{"formula": "LaNiP", "sg": "No. 109", "case": "on the lattice of LaNiAs", "xc": "r2SCAN meta-GGA", "mean distance to the nearest neighbour [Å]": 2.617, "mean distance from the P site to its 3 nearest neighbours [Å]": 2.392}